DFT-PBE run on Mn2CaO3 (space group Cmmm, No. 65), same cell size and shape as SrMn2O3 finished: average distance from each atom to its closest neighbor = 2.073 Å, ⟨d⟩ from the Ca site to its 8 NNs = 2.666 Å
DFT-PBEsol run on ZrSSe, atomically thin sheet finished: average distance from each atom to its closest neighbor = 2.580 Å, thickness excluding van der Waals radii = 3.219 Å, lattice constant a = 3.687 Å, unit-cell edge length b = 6.378 Å, ⟨d⟩ from the Zr site to its 6 NNs = 2.613 Å